Within DFT (r2SCAN), orthorhombic W18Si36H [Pmm2, #25] (nonmagnetic calculation) is found to have an average volume per atom of 13.2 A^3/atom.
Within hybrid DFT (HSE06), orthorhombic BeIr2O4 [Pnma, #62] is found to have an average volume per atom of 9.9 A^3/atom.
Within r²SCAN+D4, trigonal Sc6TaTe7I7 [P-3, #147] is found to have an average volume per atom of 33.5 A^3/atom.
Within DFT (r2SCAN), hexagonal KNbMo2Se6 [P-62m, #189] is found to have an average volume per atom of 25.7 A^3/atom.